DFT results

[rSCAN] Nb2RuWO8 in P-1 (remark: doubtful: it includes the strain energy of another functional's geometry): excess enthalpy over a mechanical mixture of P21/c NbWO₄ and P21/c NbRuO₄ = -61.54 meV/atom